* hexagonal PtPd intermetallic (#187): PET-OMAD-S (machine-learned potential) G_VRH 48.56 GPa, VRH-averaged elastic modulus E 136.3 GPa, elastic stiffness c11 340.5 GPa, elastic stiffness c12 221.5 GPa, elastic stiffness c13 171.3 GPa, elastic stiffness c33 322.5 GPa
* tetragonal SrNi2Si2 (strontium nickel silicide) (#139): PET-OMat-S (machine-learned potential) G_VRH 49.25 GPa, VRH-averaged elastic modulus E 123.2 GPa, elastic stiffness c11 165.6 GPa, elastic stiffness c12 40.62 GPa, elastic stiffness c13 57.37 GPa, elastic stiffness c33 107.2 GPa
* tetragonal Li2TlBiO4 (lithium thallium bismuth oxide) (#121): MACE-MPA-0 (machine-learned potential) G_VRH 12.32 GPa, VRH-averaged elastic modulus E 34.20 GPa, elastic stiffness c11 127.2 GPa, elastic stiffness c12 49.30 GPa, elastic stiffness c13 47.45 GPa, elastic stiffness c33 39.07 GPa
* monoclinic SnPtS2Se2 (#12): rVV10 G_VRH 21.17 GPa, VRH-averaged elastic modulus E 53.49 GPa, Poisson's ratio (Hill) 0.263
* Na2CdGeS4 (I-42m): MACE-MPA-0 (machine-learned potential) G_VRH 7.57 GPa, VRH-averaged elastic modulus E 21.14 GPa, elastic stiffness c11 43.67 GPa, elastic stiffness c12 28.45 GPa, elastic stiffness c13 15.93 GPa, elastic stiffness c33 106.9 GPa
* tetragonal CaLa2SnO (calcium lanthanum tin oxide) (#123): SevenNet-l3i5 (machine-learned potential) G_VRH 21.67 GPa, VRH-averaged elastic modulus E 57.82 GPa, elastic stiffness c11 88.56 GPa, elastic stiffness c12 39.95 GPa, elastic stiffness c13 43.89 GPa, elastic stiffness c33 90.78 GPa
* Rb2PdF3Br (Amm2): PBEsol G_VRH 9.38 GPa, VRH-averaged elastic modulus E 24.04 GPa, Poisson's ratio (Hill) 0.282, longitudinal acoustic velocity (polycrystalline average) 2.655 km/s, vt (polycrystal) 1.463 km/s, θD from the mean sound velocity 172.1 K
* trigonal Ba3SnTi2O9 (barium tin titanium oxide) (#164): SevenNet-0 (machine-learned potential) G_VRH 93.85 GPa, VRH-averaged elastic modulus E 234.2 GPa, elastic stiffness c11 284.6 GPa, elastic stiffness c12 93.61 GPa, elastic stiffness c13 87.68 GPa, elastic stiffness c33 285.6 GPa
* orthorhombic Sc3InN4 (scandium indium nitride) (#47): r2SCAN G_VRH 140.7 GPa, VRH-averaged elastic modulus E 343.6 GPa, Poisson's ratio (Hill) 0.221, longitudinal acoustic velocity (polycrystalline average) 8.539 km/s, vt (polycrystal) 5.113 km/s
* RhCuAl2 (P4/mmm): PET-OMAD-S (machine-learned potential) G_VRH 64.03 GPa, VRH-averaged elastic modulus E 168.6 GPa, Poisson's ratio (Hill) 0.317, longitudinal acoustic velocity (polycrystalline average) 5.821 km/s, vt (polycrystal) 3.015 km/s, θD from the mean sound velocity 427.4 K
* rhombohedral CaMgSe2 (calcium magnesium selenide) (#166): AM05 G_VRH 37.14 GPa, VRH-averaged elastic modulus E 91.46 GPa, elastic stiffness c11 104.3 GPa, elastic stiffness c12 31.88 GPa, elastic stiffness c13 34.69 GPa
* tetragonal CsLiZnTe2 (cesium lithium zinc telluride) (#119): PET-OMat-S (machine-learned potential) G_VRH 11.20 GPa, VRH-averaged elastic modulus E 27.76 GPa, elastic stiffness c11 42.84 GPa, elastic stiffness c12 5.73 GPa, elastic stiffness c13 9.88 GPa, elastic stiffness c33 25.61 GPa
* monoclinic CsTaOBr4 (#5): SevenNet-0 (machine-learned potential) G_VRH 5.34 GPa, VRH-averaged elastic modulus E 13.68 GPa, ω_max(Γ) of the simulation cell 646.1 cm-1, Poisson's ratio (Hill) 0.281, longitudinal acoustic velocity (polycrystalline average) 1.938 km/s, vt (polycrystal) 1.070 km/s
* trigonal Ga5Al3N7Sb (#156): MACE-MPA-0 (machine-learned potential) G_VRH 49.40 GPa, VRH-averaged elastic modulus E 128.1 GPa, elastic stiffness c11 242.1 GPa, elastic stiffness c12 88.73 GPa, elastic stiffness c13 66.80 GPa, elastic stiffness c33 105.4 GPa
* orthorhombic Ag2HgSiS2Se2 (#42): PET-OMat-S (machine-learned potential) G_VRH 15.63 GPa, VRH-averaged elastic modulus E 42.23 GPa, Poisson's ratio (Hill) 0.351, longitudinal acoustic velocity (polycrystalline average) 3.501 km/s, vt (polycrystal) 1.676 km/s, θD from the mean sound velocity 192.2 K
* ZnGa2S2Te2 (P1): PET-MAD-S 1.6+D3(BJ) (machine-learned potential) G_VRH 25.92 GPa, VRH-averaged elastic modulus E 64.72 GPa, Poisson's ratio (Hill) 0.248, longitudinal acoustic velocity (polycrystalline average) 3.962 km/s, vt (polycrystal) 2.292 km/s, θD from the mean sound velocity 258.4 K
* rhombohedral ZrTi3S8 (zirconium titanium sulfide) (#166): WC G_VRH 32.62 GPa, VRH-averaged elastic modulus E 80.68 GPa, ω_max(Γ) of the simulation cell 371.8 cm-1, Poisson's ratio (Hill) 0.237, longitudinal acoustic velocity (polycrystalline average) 5.236 km/s, vt (polycrystal) 3.075 km/s
* monoclinic Sr2YAgSe4 (strontium yttrium silver selenide) (#10): SevenNet-l3i5 (machine-learned potential) G_VRH 20.13 GPa, VRH-averaged elastic modulus E 53.06 GPa, ω_max(Γ) of the simulation cell 178.7 cm-1, Poisson's ratio (Hill) 0.318, longitudinal acoustic velocity (polycrystalline average) 3.825 km/s, vt (polycrystal) 1.975 km/s
* cubic KRbHgTe (potassium rubidium mercury telluride) (#216): SevenNet-0+D3(BJ) (machine-learned potential) G_VRH 5.75 GPa, VRH-averaged elastic modulus E 15.64 GPa, elastic stiffness c11 21.63 GPa, elastic stiffness c12 16.99 GPa, elastic stiffness c44 10.40 GPa, Poisson's ratio (Hill) 0.359
* trigonal HfW4VN6 (hafnium tungsten vanadium nitride) (#156): PET-OMat-S (machine-learned potential) (remark: not the ground state) G_VRH 70.82 GPa, VRH-averaged elastic modulus E 197.8 GPa, elastic stiffness c11 429.1 GPa, elastic stiffness c12 203.0 GPa, elastic stiffness c13 309.4 GPa, elastic stiffness c33 390.1 GPa
* CaMg2NSb (P4/mmm): PET-OMat-S+D3(BJ) (machine-learned potential) G_VRH 57.42 GPa, VRH-averaged elastic modulus E 137.5 GPa, elastic stiffness c11 138.0 GPa, elastic stiffness c12 64.77 GPa, elastic stiffness c13 29.65 GPa, elastic stiffness c33 157.4 GPa
* tetragonal CaAuNiGe2 (calcium gold nickel germanide) (#119): PET-OMat-S (machine-learned potential) G_VRH 21.63 GPa, VRH-averaged elastic modulus E 59.38 GPa, elastic stiffness c11 123.9 GPa, elastic stiffness c12 34.04 GPa, elastic stiffness c13 66.87 GPa, elastic stiffness c33 126.7 GPa
* In5As4Sb (I-4): PBEsol G_VRH 24.88 GPa, VRH-averaged elastic modulus E 64.49 GPa, elastic stiffness c11 80.36 GPa, elastic stiffness c12 35.64 GPa, elastic stiffness c13 41.83 GPa, elastic stiffness c33 74.64 GPa
* MgLuNS (P4/mmm): PET-OMat-S+D3(BJ) (machine-learned potential) G_VRH 87.75 GPa, VRH-averaged elastic modulus E 213.0 GPa, elastic stiffness c11 289.1 GPa, elastic stiffness c12 75.40 GPa, elastic stiffness c13 43.78 GPa, elastic stiffness c33 225.4 GPa